HgMg3S2Se2 (Pmm2) | DFT-r2SCAN (remark: without LO-TO splitting) | top optical phonon 365 cm⁻¹
Sr2Ca4TeSe4S (C2) | DFT-PBEsol | highest zone-centre vibration of the computed cell 228.6 cm⁻¹ | energy of mixing from Sr2Ca4TeSe5 and Sr2Ca4TeS5 in the C2 structure 1.461 meV/atom | hole mass (harmonic mean over directions) 0.396 m_e
PbBrI (R-3m), +2% biaxial strain in the (0001) plane, other dimensions held | PET-OMAD-S+D3(BJ) (machine-learned potential) (remark: without LO-TO splitting) | top optical phonon 127 cm⁻¹
CSbO3 (R-3m) | optPBE-vdW | energy of formation -1.28 eV per atom